LAK on r2SCAN geometries gives ZnO (P63mc) with Mo on 6.25% of the Zn sites (2.6×10²¹ cm⁻³) (periodic array of neutral dopants, at the undoped r2SCAN lattice, site symmetry m, no spin-orbit coupling) (remark: not checked against measurements; another form is close in energy, and other methods may prefer it) a Fermi level above the conduction band edge (undoped host with as many electrons in jellium) of 1.746 eV.

LAK + Landauer transport gives Mg in place of Ti at the (131) twin boundary in C54-phase TiSi2 (solute loading 1.37 atoms nm⁻², a the shortest axis, c the longest) (remark: the same calculation in r2SCAN missed its lab check on pure metals' clean boundaries; may not be converged) a specific resistance added to the clean boundary's of 0.030 fΩ m², a specific resistance of 1.94 fΩ m², a mean electron reflection probability of 54.9 % and a Landauer conductance per area of 0.2834 ×10¹⁵ S/m².

HSE06 on r2SCAN+rVV10 geometries predicts that ZrO2:Nd (6.25 cat%) in the monoclinic P21/c phase with compensating V_O on 1.56% of sites (epitaxial constraint: polar phase (001), biaxial strain 0%, orientation of lowest energy for this phase, 1 SQS, Zr30Nd2O63) (remark: not checked against measurements) has an energy relative to the polar Pca21 film of -31.5 meV per formula unit.

PW6B95-D3(BJ)//ωB97X-D3(BJ) gives the gas-phase protolysis MoI4 + CH3CH(CH3)OH → Mo(CH3CH(CH3)O)I3 + HI (remark: the same calculation in ωB97M-V missed its lab check on activation energies) an activation enthalpy at 298 K (from separated reactants, triplet path) of 21.7 kJ/mol.

r2SCAN ΔSCF on r2SCAN+rVV10 geometries gives a surface F atom (bonded to Al, and to B of the adsorbate; level with the adsorbate-free surface's top heavy atom) beside intact adsorbed BCl3 on AlN(0001) with 0.75 F per top-layer Al atom (1.00 nm⁻² coverage) (remark: its lab check passed, but had no case like this; the slab has an unscreened polarization field; the slab's own field lowers the top's lines by roughly 0.55 eV against the substrate's; a bond of the surface opens) a core-level F 1s binding energy (from the vacuum level of the adsorbate-free surface, calibrated to one measured line) of 694.19 eV.

r2SCAN predicts that a Ga atom (neighbours O at 1.85, 1.87 and 1.92 Å; H at 1.60 Å; nearest metal Ga at 2.80 Å; 1.6 Å from the defect) at an O vacancy holding one H (charge -1; as H on metal; the missing O was bonded to 3 Ga; nearest metals Ga at 1.5 Å, Ga at 1.5 Å, Ga at 1.8 Å, Ga at 3.3 Å and Ga at 3.5 Å) in Ga-Zn-O in the amorphous phase (Ga:Zn at. ratio 5:1) (remark: not checked against measurements; a learned potential made the glass; metals trap two of the electrons; without the cell's charged background, about 0.2 eV higher per unit of positive charge; with the core hole its sign may differ) has an initial-state Ga 1s binding-energy shift (relative to its element's mean in the defect-free film) of 0.05 eV and an initial-state Ga 1s binding-energy shift (relative to the same atom without the defect) of -0.03 eV.

RPBE on rescaled r2SCAN geometries gives nitrogen trapped by the titanium vacancy in TiB2 (P6/mmm) (relative to the defect-free crystal, N adjacent to 2 B, NH3 as N source and H2 as by-product, pure Ti as reservoir for the removed Ti) (remark: not checked against measurements) a solution energy (without zero-point energy) of 8.73 eV and a solution energy (with zero-point energy from r2SCAN) of 8.31 eV.

r2SCAN gives an O atom (bonded to 4 Zn; 3.15 Å from the defect) at an O vacancy (charge +2; the missing O was bonded to 1 Ga and 2 Zn; nearest metals Zn at 2.2 Å, Zn at 2.3 Å, Ga at 2.7 Å, Ga at 3.1 Å and Zn at 3.3 Å) in amorphous Ga-Zn oxide (Ga:Zn = 1:5) (remark: such values missed their lab check; a learned potential made the glass; includes a lasting rearrangement of the glass) a quadrupole coupling C_Q of ¹⁷O of -2.08 MHz and a field-gradient asymmetry η of 0.56.

rev-vdW-DF2 predicts that an antiparallel bilayer of CdI2-type ZnBr2 on PtSe2 midway between AbC AcB and AbC BaC stacking (sites labeled bottom to top, uppercase for anions and lowercase for cations, strained to the same lattice parameter) (remark: not checked against measurements) has an electrostatic potential step (vacuum above minus below) of 176.0 mV.

r2SCAN+rVV10 predicts that GaMe3 adsorbed on chlorinated α-Al2O3(0001), with 5.1 terminal Cl and 5.1 bridging OH per nm² (0.73 intact molecules per nm²) (remark: not checked against measurements) has an adsorption energy (negative if bound) of -0.46 eV.

optB88-vdW on rev-vdW-DF2 geometries gives an ordered monolayer of the amine C8H19N (R-NH2 → RNH2*, R = octyl) on bare rutile SnO2(110) (4.66 molecules per nm², 2 per cell) (remark: not checked against measurements; sensitive to the slab's thickness; not every molecule is bonded to the surface) a reaction energy per molecule (from the uncoated surface and the gas, negative if favourable) of -2.19 eV.

transition-state theory on PBEsol predicts that a single Bi adatom at a close-packed step on the V(110) surface (remark: the same calculation in r2SCAN+rVV10 missed its lab check on barriers; the adatom is metastable, as it's lower once it enters or rearranges the surface) has a rate per path of hopping along the step's foot (25 °C) of 1.4e+06 s⁻¹, a rate per path of hopping along the step's foot (100 °C) of 2.2e+07 s⁻¹, a rate per path of hopping along the step's foot (250 °C) of 5.3e+08 s⁻¹ and a rate per path of hopping along the step's foot (400 °C) of 3.1e+09 s⁻¹.

BEEF-vdW + harmonic transition-state theory on rescaled rev-vdW-DF2 geometries and vibrations gives F diffusion toward the bulk at the Si-terminated TaSi2(10-12) surface (most weakly bound F adatom at a coverage of 9.8 atoms/nm² (10 per cell), the rest remaining adsorbed, from its most stable surface site to its most stable subsurface site within 2.15 Å of the surface) (remark: not checked against measurements; the layer reconstructs the surface, and other reconstructions may be lower; metastable, as a structure with a displaced host atom lies lower; a lower minimum on the outer side makes the barrier from there higher; the saddle leads to a state with another adatom moved) a log10 of the rate constant in s⁻¹ (200 °C) of -22.4, a log10 of the rate constant in s⁻¹ (300 °C) of -16.3 and a log10 of the rate constant in s⁻¹ (400 °C) of -11.9.

PBE0-D3(BJ)/SMD//B3LYP-D4 predicts that the reaction of aqueous HF with Ga(OH)2(H2O)-OZn(OH)(H2O)2 (a model cluster for oxides of In, Ga, Zn or Sn, including IGZO and ITO) that breaks the Ga-O bond (3 additional explicit waters, etchant concentration 1 mol/L, via initial coordination of the entering group to the metal) (remark: this method missed its lab check; includes the metal's uptake of water; the metal may hold too few waters; forms with a further bridge, which can be much lower, were left out) has a Gibbs energy of the first transition state relative to the separated reactants (Ga-F forms, 25 °C) of 1.5 kJ/mol, a Gibbs energy of the intermediate relative to the separated reactants (with the bond whole and a new group other than water on the metal, 25 °C) of -15.7 kJ/mol and a Gibbs energy of the second transition state relative to the separated reactants (Ga-O breaks, 25 °C) of 9.5 kJ/mol.

r2SCAN gives Te on P's site at the P core of the 30° Shockley partial in InP (F-43m) (Burgers vector 1/6⟨112⟩, line along ⟨110⟩, glide plane (111), core structure: glide set, with its core atoms paired along the line, one defect per 16.7 Å of line) (remark: this method missed its lab check in Si; includes the potential of a charged line, which depends on the cell) a binding energy to the dislocation (positive if they attract, Fermi level 0.49 eV above the valence band) of 0.10 eV and a binding energy to the dislocation (positive if they attract, Fermi level 0.99 eV above the valence band) of 0.93 eV.

r2SCAN gives the yttrium–strontium complex (Y_Hf–Sr_Hf) in ordered Hf0.5Zr0.5O2 (Pc) (polar orthorhombic phase, Hf and Zr in alternate (001) planes, charge -1, atom: O with 1 O at 1.49 Å, 1 Zr at 2.14 Å, 1 Y at 2.24 Å and 1 Sr at 2.48 Å, 2.2 Å from the defect) a Bader charge of O (ground state) of -0.74 e and a change in the Bader charge of O (from the perfect crystal) of 0.58 e.

r2SCAN ΔSCF on r2SCAN+rVV10 geometries gives an N atom (bonded to H, N and C) of intact adsorbed benzotriazole on adsorbate-free Ge(100) with buckled Ge-Ge dimers in a p(2×2) arrangement (0.78 nm⁻² coverage) (remark: not checked against measurements; less sure, as electrons probably drifted into a level that the hole pulls down) a core-level N 1s binding-energy shift (relative to N bonded to H, C and N in gaseous benzotriazole) of -0.48 eV and a final-state (screening) part of the N 1s shift (relative to N bonded to H, C and N in gaseous benzotriazole) of -2.17 eV.

r2SCAN predicts that Sn at the Σ11(332)[1-10] STGB in bcc Mo (solute in place of Mo, solute density per area 4.3 nm⁻²) has a shortest Sn-Mo distance of 2.74 Å, a Bader charge of the Sn solute of -0.14 e and an expansion normal to the boundary, relative to the clean one of 0.12 Å.

r2SCAN ΔSCF on r2SCAN+rVV10 geometries gives a C atom (bonded to H and 2 C, and to Hf of the surface) of intact adsorbed hexafluoroacetylacetone (enol) on (-111) face of monoclinic-phase HfO2 hydroxylated to 2.3 terminal and 2.3 bridging OH nm⁻² with 2.3 coadsorbed H2O nm⁻² (0.76 nm⁻² coverage) (remark: not checked against measurements; at best metastable, as a reacted form is lower; a bond of the surface opens) a core-level C 1s binding-energy shift (relative to C bonded to H and 2 C in gaseous Hhfac) of -2.73 eV, an initial-state part of the C 1s shift (relative to C bonded to H and 2 C in gaseous Hhfac) of -1.25 eV and a final-state (screening) part of the C 1s shift (relative to C bonded to H and 2 C in gaseous Hhfac) of -1.48 eV.

transition-state theory on HSE06-D3(BJ)//r2SCAN+rVV10 predicts that the reaction O-InCl2* + H2O → O-InCl(OH)* + HCl (co-reactant's ligand exchange; following O-H* + InCl3 → O-InCl2* + HCl; the grafted In is bonded to one O and two OH of the surface) on hydroxylated β-Ga2O3(010) with 5.8 terminal and 5.8 bridging OH/nm² (lateral cell area of 1.37 nm²) (remark: r2SCAN+rVV10 missed its lab check on barriers; the barrier may be largely the molecule's release from another site; the products lie above the transition state) has a log10 of the rate of crossing the barrier in s⁻¹ (from the gas at 1 Torr, per free site, 100 °C) of -3.3, a log10 of the rate of crossing the barrier in s⁻¹ (from the gas at 1 Torr, per free site, 200 °C) of -2.3, a log10 of the rate of crossing the barrier in s⁻¹ (from the gas at 1 Torr, per free site, 300 °C) of -1.6, a log10 of the rate of crossing the barrier in s⁻¹ (from the gas at 1 Torr, per free site, 400 °C) of -1.1, a log10 of the rate constant of crossing the barrier in s⁻¹ (from the adsorbed state, 100 °C) of -1.6 and a log10 of the rate constant of crossing the barrier in s⁻¹ (from the adsorbed state, 200 °C) of 1.4.

LDA predicts that wurtzite-structure AlN with 33.3% of its cation sites occupied by Y ((0001) film with εxx = εyy = +1% in the film plane, one Al32Y16N48 SQS supercell, all dipoles reversed together via the layered hexagonal structure) (remark: the same calculation in r2SCAN+rVV10 missed its lab check; real films switch at far lower fields) has an intrinsic coercive field from the path's steepest slope (forward) of 24.0 MV/cm and an intrinsic coercive field from the path's steepest slope (backward) of 24.2 MV/cm.

r2SCAN predicts that vacancy-assisted lanthanum migration in TaN (P-62m) (Ta-site substitutional–vacancy pair, vacancy also on the Ta site) (remark: a structure wasn't relaxed in its final electronic state) has a Bader charge of La (in the lowest state) of 1.63 e, a magnetic moment of La (in the lowest state) of 0 μB, a relaxation volume (in the lowest state) of 3.3 Å³, a shortest La-N distance (in the lowest state) of 2.53 Å and a shortest La-Ta distance (in the lowest state) of 3.11 Å.

HSE06 gives (V_O + H) near the interface of amorphous SiO2 with overlying orthorhombic Hf0.5Zr0.5O2(100) (in the amorphous SiO2, 0.6 Å away from interface 1) (remark: one site in one model; the passivant doesn't stay bonded at the defect) a net spin moment (charge state 0) of 1 μB, an intrinsic atomic orbital (IAO) charge of the H atom (charge state 0) of 0.03 e and a largest Hirshfeld spin of one atom, on H (charge state 0) of 0.68 μB.

PW6B95-D3(BJ)//ωB97X-D3(BJ) gives the gas-phase reaction Rh(Me-amd)(CO)2 + CH3SH → Rh(CH3S)(CO)2 + HMe-amd (HMe-amd: N,N'-dimethylacetamidine, Me-amd: N,N'-dimethylacetamidinate) (remark: the same calculation in ωB97M-V missed its lab check on transition metals' reaction enthalpies) a reaction enthalpy at 298 K of 44.4 kJ/mol.

r2SCAN gives an O atom (bonded to 1 In, 1 Ga and 1 Zn; 3.99 Å from the defect) at an O vacancy holding two H (charge +2; as one H on metal and a hydroxyl; the missing O was bonded to 3 In and 1 Zn; nearest metals In at 2.0 Å, Zn at 2.3 Å, In at 2.4 Å, In at 2.8 Å and Zn at 2.8 Å) in amorphous In-Ga-Zn-O (In:Ga:Zn = 2:1:3) (remark: such values missed their lab check; a learned potential made the glass) a quadrupole coupling C_Q of ¹⁷O of 3.97 MHz and a field-gradient asymmetry η of 0.14.

r2SCAN gives phosphorus at a Σ = 27 (115)[1-10] symmetrical tilt boundary in an fcc copper bicrystal (Cu substitutional site, 2.0 Å off the boundary plane, 1 solute/1.00 nm²) (remark: this method missed its lab check) a segregation energy from a substitutional site in bulk Cu (negative if bound) of -0.19 eV.

r2SCAN+rVV10//rev-vdW-DF2 predicts that hydrogen abstraction from CH3OH* by hfac* yielding CH3O* and Hhfac* on the (100) face of iridium (Hhfac: hexafluoroacetylacetone (enol), hfac: hexafluoroacetylacetonate) (remark: the same calculation in rev-vdW-DF2 missed its lab check) has an activation barrier from the separately adsorbed reactants of 0.39 eV.

HSE06 on r2SCAN geometries predicts that BP (F-43m) with Si on 3.12% of the B sites (1.3×10²¹ cm⁻³) (periodic array of neutral dopants, at the undoped r2SCAN lattice, no spin-orbit coupling) (remark: this method missed its lab check) has a computed change in the band gap (undoped host with as many electrons in jellium) of -0.033 eV, an optical effective mass (undoped host with as many electrons in jellium) of 0.407 m_e and a unscreened plasma energy (undoped host with as many electrons in jellium) of 2.13 eV.

r2SCAN+rVV10//rev-vdW-DF2 gives the reaction cyclo[CH(SiI2)CHCHCHCH]* → (Cp)* + SiI2* on Si-terminated ZrSi2(021) (axes c < a < b) (remark: not checked against measurements) a reaction energy (each species adsorbed separately) of -0.53 eV.

r2SCAN predicts that a Si vacancy near the interface of Al2O3 on 4H-SiC(0001) (4.0 Å into the 4H-SiC from interface 2, the C face, (000-1), of 4H-SiC against Al2O3, at a site bonded to 4 C, Fermi level at the VBM of 4H-SiC, against Si) (remark: one site in one model; the defect moves or rebonds away from this site; includes a wider rearrangement of the stack; involves a charge that breaks a bond of the interface's own; not checked against measurements) has a formation energy (charge 0) of 6.47 eV.

DD-RSH-CAM gives a scandium-for-strontium substitution (Sc_Sr) in cubic SrTiO3 (remark: a further charge may be stable; this method missed its lab check) a highest stable charge of 1 e and a lowest stable charge of 0.00 e.

harmonic transition-state theory on rev-vdW-DF2 gives the decomposition of SiHCl3* to SiHCl2* + Cl* over silicon-terminated CoSi2(111) with preadsorbed cobalt (5.4 atoms/nm²) (lateral cell area: 1.12 nm²) (remark: this method missed its lab check on clean surfaces' barriers; the program warned about an electronic state; DFT didn't follow the whole path) a log10 of the backward rate constant in s⁻¹ (300 °C, per site at unit coverages) of -3.9 and a log10 of the reaction probability per collision from the gas (300 °C) of 0.0.